Computed values

With transition-state theory on ωB97M-V//r2SCAN+rVV10, we obtain for the etch step (*NH)(*O)2SiF + HCl(g) → (*O)2SiClF···*NH2 (HCl adding across the Si-N back bond; NH in place of one of the site's O neighbours) on hydroxylated (101) surface of α-cristobalite SiO2 with 4.9 single silanol groups nm⁻² (1.63 nm² cell) (remark: r2SCAN+rVV10 missed its lab check on barriers) a log10(rate/s⁻¹) per free site, from the gas at 1 Torr and 25 °C of -7.4, a log10(rate/s⁻¹) per free site, from the gas at 1 Torr and 250 °C of -3.3, a log10(rate/s⁻¹) per free site, from the gas at 1 Torr and 600 °C of -1.1, a log10 of the surface reaction rate constant in s⁻¹ at 25 °C, from the adsorbed state of -2.5, a log10 of the surface reaction rate constant in s⁻¹ at 250 °C, from the adsorbed state of 3.6 and a log10 of the surface reaction rate constant in s⁻¹ at 600 °C, from the adsorbed state of 6.7.
With transition-state theory on ωB97M-V//r2SCAN+rVV10 with a CCSD(T) cluster correction, we obtain for the etch step H2O2(g) → H2O (near the surface, with no covalent bond to it) + O (on the site's own Ge and its neighbour Si), with the surface's Ge-Si (the named bond) parted (the first reaction of H2O2 near the Ge-Si dimer bond of (*Si)2(*SiH)GeH; Ge in place of the reacting Si atom) on Si(100) 2×1 with both atoms of every dimer bearing one H (1.18 nm² cell) (remark: r2SCAN+rVV10 missed its lab check on barriers; another bond may react more easily) a log10(rate/s⁻¹) per free site, from the gas at 1 Torr and 25 °C of -12.9, a log10(rate/s⁻¹) per free site, from the gas at 1 Torr and 250 °C of -6.3, a log10(rate/s⁻¹) per free site, from the gas at 1 Torr and 600 °C of -2.6, a log10 of the surface reaction rate constant in s⁻¹ at 25 °C, from the adsorbed state of -6.3 and a log10 of the surface reaction rate constant in s⁻¹ at 250 °C, from the adsorbed state of 1.5.
Calculations on the etch step (*N)2SiF2 + H(g) → (*N)SiF2• + *NH (H• breaking the Si-N back bond, from the N side; once the site has reacted with 1 HF; the site also has a dative bond to *NH2) on β-Si3N4(0001) passivated by 6.0 NH2 and 6.0 NH per nm² (1.50 nm² cell) with transition-state theory on r2SCAN+rVV10 (remark: this method missed its lab check on barriers; semilocal DFT tends to lower or remove radicals' barriers) yield a log10(rate/s⁻¹) per free site, from the gas at 1 Torr and 25 °C of -3.2, a log10(rate/s⁻¹) per free site, from the gas at 1 Torr and 250 °C of 0.2 and a log10(rate/s⁻¹) per free site, from the gas at 1 Torr and 600 °C of 2.0.
With transition-state theory on r2SCAN+rVV10, we obtain for the etch step (*Ge)(*GeH)(*Si)Si(OH) + H2O(g) → (*Ge)(*Si)Si(OH)2 + *GeH2 (H2O breaking the Si-Ge dimer bond) on (100) surface of Si0.5Ge0.5 whose dimers each carry OH on silicon and H on germanium, on alternate sides of the row (at the Si that starts bonded to O at 1.66, Si at 2.36, Ge at 2.40 and Ge at 2.46 Å, whose 2.46 Å bond breaks, 1.22 nm² cell) (remark: this method missed its lab check on barriers; one random arrangement of the alloy) a log10(r/s⁻¹) for barrier crossing per vacant site from the gas at 1 Torr and 250 °C of -4.6, a log10(r/s⁻¹) for barrier crossing per vacant site from the gas at 1 Torr and 600 °C of -1.7, a log10 k (k in s⁻¹, reaction from the adsorbed state, 25 °C) of -10.3, a log10 k (k in s⁻¹, reaction from the adsorbed state, 250 °C) of -0.7 and a log10 k (k in s⁻¹, reaction from the adsorbed state, 600 °C) of 4.4.
Calculations on the reaction SiH4(g) → SiH3* + H* (dissociative adsorption; SiH3 goes to the Ge atom and H to the Sn atom) at the two atoms of one dimer (bare Ge and bare Sn) on H-terminated Ge(001)-(2×1) except at the reaction site (2.56 nm² cell) with transition-state theory on HSE06-D3(BJ)//r2SCAN+rVV10 with a ωB97M-V cluster correction (remark: r2SCAN+rVV10 missed its lab check on barriers) yield a log10(rate/s⁻¹) per free site from the gas at 1 Torr, 300 °C of -8.9, a log10(rate/s⁻¹) per free site from the gas at 1 Torr, 400 °C of -7.1, a log10(rate/s⁻¹) per free site from the gas at 1 Torr, 500 °C of -5.8, a log10 of the surface reaction rate constant in s⁻¹, starting from the adsorbed state, at 300 °C of -2.6, a log10 of the surface reaction rate constant in s⁻¹, starting from the adsorbed state, at 400 °C of -0.5 and a log10 of the surface reaction rate constant in s⁻¹, starting from the adsorbed state, at 500 °C of 1.1.
Calculations on the reaction Si2H6(g) → Si2H5* + H* (dissociative adsorption) at the two atoms of one dimer (bare Ge and bare Ge) on otherwise Cl-covered Ge(001)-2×1 (2.56 nm² cell) with transition-state theory on r2SCAN+rVV10 (remark: this method missed its lab check on barriers) yield a log10(rate/s⁻¹) per free site from the gas at 1 Torr, 300 °C of 2.7, a log10(rate/s⁻¹) per free site from the gas at 1 Torr, 400 °C of 2.5, a log10(rate/s⁻¹) per free site from the gas at 1 Torr, 500 °C of 2.4, a log10 of the surface reaction rate constant in s⁻¹, starting from the adsorbed state, at 300 °C of 6.3, a log10 of the surface reaction rate constant in s⁻¹, starting from the adsorbed state, at 400 °C of 7.3 and a log10 of the surface reaction rate constant in s⁻¹, starting from the adsorbed state, at 500 °C of 8.0.
Calculations on the reaction SiHCl3(g) → SiHCl2* + Cl* (dissociative adsorption) at the two atoms of one dimer (bare Si and bare Si) on otherwise hydrogen-terminated silicon (001)-(2×1) with one phosphorus atom in the nearest equivalent top site not bonded to the reaction site (no H on P, 2.36 nm² cell) with transition-state theory on HSE06-D3(BJ)//r2SCAN+rVV10 (remark: r2SCAN+rVV10 missed its lab check on barriers) yield a log10(rate/s⁻¹) per free site from the gas at 1 Torr, 400 °C of 3.5, a log10(rate/s⁻¹) per free site from the gas at 1 Torr, 600 °C of 3.1, a log10(rate/s⁻¹) per free site from the gas at 1 Torr, 800 °C of 2.8, a log10(rate/s⁻¹) per free site from the gas at 1 Torr, 1000 °C of 2.7, a log10 of the surface reaction rate constant in s⁻¹, starting from the adsorbed state, at 400 °C of 10.8 and a log10 of the surface reaction rate constant in s⁻¹, starting from the adsorbed state, at 600 °C of 11.0.
With transition-state theory on ωB97M-V//r2SCAN+rVV10, we obtain for the ligand transfer F* + SiCl4 → Cl* + SiFCl3, which hands Cl to a top Sn atom (originally bonded to 6 F) on SnF4(001) surface (1.65 nm² cell) (remark: r2SCAN+rVV10 missed its lab check on barriers) a log10(rate/s⁻¹) per free site, from the gas at 1 Torr and 150 °C of -8.6, a log10(rate/s⁻¹) per free site, from the gas at 1 Torr and 250 °C of -6.8, a log10(rate/s⁻¹) per free site, from the gas at 1 Torr and 350 °C of -5.6, a log10 of the surface reaction rate constant in s⁻¹ at 150 °C, from the adsorbed state of -0.9, a log10 of the surface reaction rate constant in s⁻¹ at 250 °C, from the adsorbed state of 1.5 and a log10 of the surface reaction rate constant in s⁻¹ at 350 °C, from the adsorbed state of 3.1.